Calculated properties

## ScNiRhSi₂ (space group I4̄m2)
r2SCAN meta-GGA results
Im ε_inter at ħω = 3 eV: 11
Im ε_inter at ħω = 5 eV: 8.2

## Hf₆PtSn₂ (space group P6̄2m)
r2SCAN meta-GGA results
Im ε_inter at ħω = 3 eV: 13
Im ε_inter at ħω = 5 eV: 10

## MgPt₉Ga₂ (space group P4/mmm)
r2SCAN meta-GGA results
Im ε_inter at ħω = 0.5 eV: 38
Im ε_inter at ħω = 0.75 eV: 44
Im ε_inter at ħω = 1 eV: 35
Im ε_inter at ħω = 1.25 eV: 27
Im ε_inter at ħω = 1.5 eV: 26
Im ε_inter at ħω = 2 eV: 35

## ScNiZnIn (space group F-43m)
r2SCAN meta-GGA results
Im ε_inter at ħω = 3 eV: 16
Im ε_inter at ħω = 5 eV: 7.6

## CoPd5As (space group P4/mmm)
r2SCAN meta-GGA results
Im ε_inter at ħω = 3 eV: 13
Im ε_inter at ħω = 5 eV: 4.8

## Co2N (space group Cmmm)
r2SCAN meta-GGA results
Im ε_inter at ħω = 3 eV: 15
Im ε_inter at ħω = 5 eV: 7.8

## Sb3Se4 (space group C2/m)
r2SCAN+rVV10 results
Im ε_inter at ħω = 0.5 eV: 9.3
Im ε_inter at ħω = 0.75 eV: 9.4
Im ε_inter at ħω = 1 eV: 13
Im ε_inter at ħω = 1.25 eV: 29
Im ε_inter at ħω = 1.5 eV: 34
Im ε_inter at ħω = 2 eV: 28

## Pt3InGa2 (space group P21/m)
r2SCAN meta-GGA results
Im ε_inter at ħω = 0.5 eV: 50
Im ε_inter at ħω = 0.75 eV: 29
Im ε_inter at ħω = 1 eV: 28
Im ε_inter at ħω = 1.25 eV: 24
Im ε_inter at ħω = 1.5 eV: 19
Im ε_inter at ħω = 2 eV: 16